First-principles data

## ZrTa2C3 (space group Immm), neutral B interstitial, 30-atom cell, from the pure elements
DFT (LDA) results
remark: doubtful: it includes the strain energy of another functional's geometry
defect formation energy: 2.5 eV